First-principles data

[r2SCAN+rVV10 shifted to the HSE06 gap] C6H4KNO3 (P21/c): refractive index at 589 nm for light polarized along a = 1.66, index of refraction along b at a wavelength of 589 nm = 2.07, n(589 nm, E ⊥ ab) = 2.44